Simulation summary

- Ca2FeO3Br in P4/nmm: r2SCAN+U+rVV10 volume 15 Å³ per atom
- Na2NiMn2O6 in C2/m: r2SCAN+U volume 11 Å³ per atom
- LiNi3Ge in Cmcm: r²SCAN volume 11 Å³ per atom
- HSCl7 in P-1: r2SCAN+rVV10 volume 26 Å³ per atom
- Rb2SrAg2H6 in R-3m: r²SCAN volume 19 Å³ per atom
- Zr6SnSb in Amm2: r²SCAN volume 22 Å³ per atom
- RbCu2NiCl8 in P-3: r2SCAN+U+rVV10 volume 23 Å³ per atom
- CaMg9Rh2 in I41/amd: r²SCAN volume 21 Å³ per atom
- SrCa3Mg3 in Cmmm: r²SCAN volume 36 Å³ per atom
- BaAuScTe3 in P21/m: r2SCAN+rVV10 volume 31 Å³ per atom
- Ag2TeSe3 in Cc: r2SCAN+rVV10 volume 23 Å³ per atom
- Li3CmS3 in R-3: r²SCAN volume 20 Å³ per atom
- Sc5Sb in P-62m: r²SCAN volume 23 Å³ per atom
- EuPt2Si2 in I4/mmm: r²SCAN volume 18 Å³ per atom
- Na2PaPuSe4 in P2/m: r2SCAN+rVV10 volume 26 Å³ per atom
- BaSrAuGa in Amm2: r²SCAN volume 33 Å³ per atom